Computed values

Compound; Case; Method; Remark; Result
otherwise H-terminated 4H-SiC(0001) with bilayer steps; reaction Cl* + H* → HCl(g) (recombinative desorption) at an atom of a step's edge and the lower terrace's nearest (C-Cl and Si-H), 2.62 nm² simulation cell; HSE06-D3(BJ)//r2SCAN+rVV10; r2SCAN+rVV10 missed its lab check on barriers; "activation energy barrier (E_a) 2.65 eV; E_a,rev (from an intermediate) 0.33 eV; overall energy barrier including desorption (largest rise from any state to a later one) 2.71 eV"
melt-quenched amorphous InGaZnO₄ (quench rate 270 K/ps); In atom (bonded to 6 O at 2.09 to 2.34 Å), pristine, quenched model 6; r2SCAN with semicore states; "such values missed their lab check, which had only other elements; a learned potential made the glass"; indium-115 quadrupolar coupling C_Q 280 MHz
adlayer of phosphorus atoms on the Ni/Si-terminated NiSi(010) slab (bulk lattice parameters b < a < c); periodic surface cell of 1.16 square nanometres; RPBE//rev-vdW-DF2; not checked against measurements; E_f per adsorbate at 14.7 nm⁻² (average, referenced to PH₃(g) and H₂(g)) -0.19 eV
loss of one F atom from adsorbed Al(CH₃)₂F to the Mo(321) surface, leaving Al(CH₃)₂* and F*; -; RPBE//rev-vdW-DF2; this method puts whole depositions too far uphill; ΔE of reaction with adsorbates at infinite separation -0.46 eV
a-SiO₂ (4.1 Si-CH₃/nm²); "F atom (in a molecule with no bond to the surface; bonded to C; one of 6 alike) of intact adsorbed hexafluoroacetylacetone (enol), coverage 0.69 × 10¹⁴ cm⁻²"; PBEsol ΔSCF on r2SCAN+rVV10 geometries; "not checked against measurements; one small patch, and a learned potential made the glass; at best metastable, as a reacted form is lower"; ΔE_B(F 1s) vs. Hhfac(g) (F bound to C, 1.34 Å from its heavy neighbor) -1.12 eV
clean Ru(0001); "reaction MoO2Cl2 → MoO2Cl* + Cl* at a full inhibitor layer of butylphosphonic acid (bound by BuPO3H2 → PC4H10O3* + ½ H2; 5.7 per nm²), 1.57 nm² slab cell, gas phase at 10 Pa"; transition-state theory on optB88-vdW//r2SCAN+rVV10; "not checked against measurements; an inhibitor lifts off the surface, over an unknown barrier; includes a rearrangement of the surface; the inhibitors move aside, over an unknown barrier; the reference layer relaxed to a lower form; the top may be a constrained point on the way into the layer; with estimated vibrations"; log10 of the backward rate constant (s⁻¹) at 400 °C 11.8
second transition state in the aqueous cleavage of the Si-Sb bond of SiH2(OH)-SbH2 (a cluster model of antimony-doped silicon) by HF2⁻; "3 further explicit waters, etchant at 1 mol/L, associative path; at this point: Si-Sb breaks and H transfer"; B3LYP-D4/C-PCM; -; "Si-Sb bond distance (bond to the leaving group) 3.334 Å; absolute value of the imaginary frequency 53 cm⁻¹"
monoclinic Hf₀.₅Zr₀.₅O₂ (P21/c) with uncompensated O vacancies on 1.56% of O sites; on a (001) polar-phase template at +2% epitaxial strain, in its own energetically favored orientation, one Hf₁₆Zr₁₆O₆₃ quasirandom configuration; r2SCAN+rVV10; not checked against measurements; "ε_r^S (static, mean) 18.3; ε_r,⊥ (static, clamped), long axis and twofold axis in the film's plane 21.0; orientationally averaged ε_∞ 4.87; ε_min^S (static, smallest principal value) 15.3; intermediate principal low-frequency dielectric constant at constant strain, ionic plus electronic 18.6; largest principal static ε_r at constant strain 21.1"
solid Mo(C2HF2N)(CO)5 (C2HF2N has SMILES [C-]#[N+]C(F)F); P-1 molecular solid, 2 f.u. in each primitive cell, hypothetical packing borrowed from the analogous chromium compound; rev-vdW-DF2; -; "mass density 2.091 g cm⁻³; lowest optical phonon frequency at Γ 29 cm⁻¹"
β-Si₃N₄(0001) bearing 6.0 NH₂ groups and 6.0 NH groups per nm²; reaction N-H* + Zr(NMe2)4 → N-Zr(NMe2)3* + HNMe2 (first ligand exchange), 1.50 nm² simulation cell; rev-vdW-DF2//r2SCAN+rVV10; not checked against measurements; "adsorption energy before reaction (negative if bound) -0.78 eV; reaction energy ΔE, separated reactants → separated products -0.48 eV; reaction energy from separated reactants to adsorbed products, before desorption -0.52 eV; desorption energy of the volatile product 0.04 eV"
one Hf atom on free-standing monolayer 1H-MoS2 with two neighbouring S vacancies in the upper face; -; HSE06+rVV10 on r2SCAN+rVV10 geometries; "not checked against measurements; leaving the opening costs more"; energy barrier for passing through the monolayer from its lowest-energy site 4.08 eV
transition state of the gas-phase reaction MoF6 + cyclo[NHSiH2NHSiH2] → Mo(cyclo[NSiH2NHSiH2])F5 + HF; "singlet path; second reactant: a molecular model of a silazane ring of two Si; surface modeled: silicon nitride"; ωB97X-D3(BJ); -; "distance between the H and F atoms of the bond being made 1.06 Å; Mayer's bond order for the nascent hydrogen-fluorine bond 0.66"
(001)-stacked superlattice of perovskite-structured SrTiO₃ and LaAlO₃; 1/1 cation-plane stacking, zero stress, P4bm symmetry; GGA-PBEsol; not checked against measurements; "lowest optical phonon frequency at q = 0 (40-atom cell, no non-analytic correction) 66 cm⁻¹; ω_max(Γ) (optical modes, 40-atom cell, no LO-TO splitting) 797 cm⁻¹"
amorphous HfO₂ with 6.7 OH/nm²; "reaction C3H9Si* + H2O → C3H10OSi + H* at a full inhibitor layer of chlorotrimethylsilane (bound by SiMe3Cl + H* → SiC3H9* + HCl; 2.5 per nm²), 1.19 nm² slab cell, gas phase at 10 Pa"; transition-state theory on rev-vdW-DF2//r2SCAN+rVV10; "r2SCAN+rVV10 missed its lab check on layers' densities and losses; one patch of a glass that a learned potential made; with estimated vibrations"; "base-10 logarithm of the per-site net rate in s⁻¹ at 150 °C, assuming no competing reactions -14.0; base-10 logarithm of the per-site net rate in s⁻¹ at 250 °C, assuming no competing reactions -11.3; base-10 logarithm of the per-site net rate in s⁻¹ at 350 °C, assuming no competing reactions -9.4; base-10 logarithm of the per-site net rate in s⁻¹ at 450 °C, assuming no competing reactions -8.0"
wurtzite GaN; stress-free, single domain; r2SCAN+rVV10; not checked against measurements; "piezoelectric strain coefficient d33 2.6 pm/V; piezoelectric strain coefficient d31 -1.4 pm/V; piezoelectric strain coefficient d15 -3.2 pm/V; d33,f with in-plane substrate clamping, along c 1.96 pm/V"
splitting of Si(OH)₂F-OSiH₃ (model cluster for SiO₂) at its Si–O bond by aqueous HF with two etchant molecules taking part; associative route in 1 M pre-associated etchant with 3 extra explicit solvent waters; DLPNO-CCSD(T)/CBS//B3LYP-D4 plus ωB97M-V/SMD solvation; this method missed its lab check; free energy of the product complex with respect to the isolated reactants at 25 °C 7.1 kJ/mol